First-principles data

With PBEsol ΔSCF on r²SCAN+rVV10 geometries, we obtain for a surface N atom (bonded to 3 Si, and to Si of the adsorbate; 1.5 Å below the adsorbate-free surface's top heavy atom) beside the adsorbed product of the step SiCl3* → SiCl2* + Cl* (earlier: Si2Cl6 dissociates at its bond to SiCl3; SiCl3 = trichlorosilyl) on bare (0001) face of beta-Si3N4 (at a coverage of 0.67/nm²) (remark: its lab check passed, but had no case like this; the surface is metastable, as it has a lower form; the product may have lower forms) a N 1s core ionization energy (relative to the vacuum level of the surface with no adsorbate, calibrated using one experimental peak) of 403.94 eV and a ΔEB(N 1s) relative to the substrate line of 1.13 eV.
Calculations on an N atom (bonded to 6 Ti at 2.10 to 2.15 Å; 3.0 Å from the defect's centre; 2.2 Å into the electrode from the electrode's other outer plane) at an N vacancy (4.3 Å into the electrode from the electrode's outer plane) in a stack of amorphous Al2O3 between TiN(001) electrodes with 5.2 more O per nm² with LAK ΔSCF on r²SCAN geometries (remark: atoms' shifts narrowly missed their lab check; one small model of the interface; the stack has a lower, rebuilt form) yield a Fermi-level-referenced N 1s binding energy (calibrated with one measured line) of 397.07 eV and a N 1s core-level shift relative to the mean binding energy inside the defect-free electrode of -0.17 eV.
With PBEsol ΔSCF on r²SCAN+rVV10 geometries, we obtain for an N atom (bonded to 2 C and Sn; N-C 1.44 to 1.45 Å, N-Sn 2.07 Å) of intact adsorbed Sn(NMe2)4 on hydroxylated m-HfO2(-111) slab with 2.3 singly coordinated and 2.3 bridge-bonded OH groups per nm² of surface (at a coverage of 0.76/nm²) (remark: its lab check passed, but had no case like this; at best metastable, as a reacted form is lower) a N 1s core ionization energy (relative to the vacuum level of the surface with no adsorbate, calibrated using one experimental peak) of 402.96 eV.
With HSE06 ΔSCF on r²SCAN+rVV10 geometries, we obtain for a surface N atom (bonded to 3 Al, and to Hf of the adsorbate; level with the adsorbate-free surface's top heavy atom) beside reacted Hf(NEtMe)4 (split into C9H24HfN3 (on Al and N) and C3H8N (on Al)) on bare AlN(10-10) (coverage 0.59 per nm²) (remark: its lab check passed, but had no case like this; other products may be lower) a N 1s core ionization energy (relative to the vacuum level of the surface with no adsorbate, calibrated using one experimental peak) of 400.98 eV and a ΔEB(N 1s) relative to the substrate line of -0.14 eV.
With PBEsol ΔSCF on r²SCAN+rVV10 geometries, we obtain for an N atom (bonded to 2 C and Ta, and to Al of the surface; N-C 1.48 to 1.49 Å, N-Ta 2.44 Å, N-surface Al 1.94 Å) of intact adsorbed Ta(NMe2)5 on bare α-Al2O3(0001) (coverage 0.73 per nm²) (remark: its lab check passed, but had no case like this; partly dissociated, with a bond stretched by over 18%; at best metastable, as a reacted form is lower) a N 1s core ionization energy (relative to the vacuum level of the surface with no adsorbate, calibrated using one experimental peak) of 403.59 eV.
With r²SCAN ΔSCF on r²SCAN+rVV10 geometries, we obtain for an N atom (in C10H31N5Ta; bonded to 2 C and Ta; one of 4 alike) of reacted Ta(NMe2)5 (turned into C10H31N5Ta (with H from the slab, on O)) on (001)-oriented anatase TiO2 after surface hydroxylation (4.7 × 10¹⁴ terminal OH groups/cm²) (at a coverage of 0.78/nm²) (remark: its lab check passed, but had no case like this; the real surface's full reconstruction is left out; other products may be lower) a N 1s core ionization energy (relative to the vacuum level of the surface with no adsorbate, calibrated using one experimental peak) of 402.87 eV.
Calculations on a surface N atom (bonded to 2 H and Si, and to Hf of the adsorbate; level with the adsorbate-free surface's top heavy atom; one of 2 alike) beside intact adsorbed HfBr4 on amorphous Si2N2O with surface densities of 1.7 NH2, 3.4 OH and 3.4 NH per nm² (at a coverage of 0.85/nm²) with PBEsol ΔSCF on r²SCAN+rVV10 geometries (remark: its lab check passed, but had no case like this; one small patch, and a learned potential made the glass; the surface is metastable, as it has a lower form) yield a N 1s core ionization energy (relative to the vacuum level of the surface with no adsorbate, calibrated using one experimental peak) of 404.30 eV and a ΔEB(N 1s) relative to the substrate line of 2.01 eV.
Calculations on an N atom (bonded to 2 C, and to La of the surface) of intact adsorbed pyridine on clean h-La2O3(0001) surface (at a coverage of 0.83/nm²) with HSE06 ΔSCF on r²SCAN+rVV10 geometries (remark: its lab check passed, but had no case like this; a little less sure, as it converged slowly) yield a N 1s core ionization energy (relative to the vacuum level of the surface with no adsorbate, calibrated using one experimental peak) of 404.40 eV.
With r²SCAN ΔSCF on r²SCAN+rVV10 geometries, we obtain for an N atom (bonded to 2 C and Hf) of intact adsorbed Hf(NEtMe)4 on bare Mo(110) surface (at a coverage of 0.65/nm²) (remark: its lab check passed, but had no case like this; the hole is probably overscreened in this small cell; a charge-transfer final state, so the main line may lie higher) a N 1s BE (vs. EF, one-point calibration to experiment) of 398.16 eV.
Calculations on an N atom (bonded to H and 2 Si, and to Ge of the surface) of intact adsorbed SiMe3(NHSiMe3) on unpassivated germanium (100) in the p(2×2) tilted-dimer structure (at a coverage of 0.78/nm²) with r²SCAN ΔSCF on r²SCAN+rVV10 geometries (remark: its lab check passed, but had no case like this) yield a N 1s core ionization energy (relative to the vacuum level of the surface with no adsorbate, calibrated using one experimental peak) of 403.79 eV.
With r²SCAN ΔSCF, we obtain for an N atom (bonded to 4 Ti at 1.97 to 2.21 Å; 2.4 Å from the defect's centre; 0.5 Å into the electrode from the electrode's outer plane) at interstitial F (0.6 Å outside the electrode's outer plane) in a stack of m-HfO2(010) with TiN(001) top and bottom electrodes and 7.5 additional O atoms per nm² (remark: atoms' shifts narrowly missed their lab check; one small model of the interface; includes a wider rearrangement of the stack; atoms move off their sites) a Fermi-level-referenced N 1s binding energy (calibrated with one measured line) of 395.55 eV and a N 1s core-level shift relative to the mean binding energy inside the defect-free electrode of -1.52 eV.
Calculations on an N atom (bonded to 2 C and Ta, and to Ga of the surface) of intact adsorbed Ta(NMe2)5 on bare GaAs(110) (coverage 0.74 per nm²) with HSE06 ΔSCF on r²SCAN+rVV10 geometries (remark: its lab check passed, but had no case like this) yield a N 1s core ionization energy (relative to the vacuum level of the surface with no adsorbate, calibrated using one experimental peak) of 403.19 eV.
Calculations on an N atom (bonded to 5 Ta at 2.10 to 2.20 Å; 3.0 Å from the defect's centre; in the electrode's outer plane) at C on O's site (2.1 Å into the amorphous Al2O3 from the electrode's outer plane) in a stack of amorphous Al2O3 between TaN(001) electrodes with 4.8 more O per nm² with LAK ΔSCF on r²SCAN geometries (remark: atoms' shifts narrowly missed their lab check; one small model of the interface; the stack has a lower, rebuilt form) yield a Fermi-level-referenced N 1s binding energy (calibrated with one measured line) of 397.56 eV and a N 1s core-level shift relative to the mean binding energy inside the defect-free electrode of -0.54 eV.
Calculations on an N atom (in a molecule with no bond to the surface; bonded to H and 2 C; accepting an H bond from O) of intact adsorbed HNEt2 on α-cristobalite SiO2(101) with 4.9 single silanols per nm² (coverage 0.61 per nm²) with r²SCAN ΔSCF on r²SCAN+rVV10 geometries (remark: its lab check passed, but had no case like this; at best metastable, as a reacted form is lower) yield a N 1s core ionization energy (relative to the vacuum level of the surface with no adsorbate, calibrated using one experimental peak) of 405.21 eV.